{"compound": "ZrO2:Ge with a 3-fold VO beside the dopant (Δμ(O) = −3 eV)", "method": "VASP (PBEsol, Makov-Payne)", "energy depth of the first captured electron [eV]": 1.48, "E_opt of the first trapped electron [eV]": 2.75, "EB [eV]": 0.510}
{"compound": "4-fold vacancy next to a single Sn atom in polar HfO2 (Δμ(O) = −1 eV)", "method": "VASP (PBEsol, Makov-Payne)", "energy depth of the first captured electron [eV]": 2.33, "E_opt of the first trapped electron [eV]": 3.61, "U (correlation energy) [eV]": -0.445}
{"compound": "four-coordinate vacancy with Ti and Sc neighbors in Y2O3 (Δμ(O) = −4 eV)", "method": "Our DFT code (r²SCAN, Freysoldt)", "energy depth of the first captured electron [eV]": 2.08, "relaxation energy (1st e⁻) [eV]": 1.05, "U (correlation energy) [eV]": 0.487, "EB [eV]": 0.661}